Simulation summary

the CrCoCu (1 0 0) surface (No. 44) (t_film = 5.0 Å) was studied in optB88-vdW (remark: doubtful), where its work function Φ equals 4.57 eV.
the rock-salt LaP (1 1 0) surface (No. 225) (t_film = 12.7 Å) was studied in LDA+SOC, where its work function Φ equals 3.54 eV.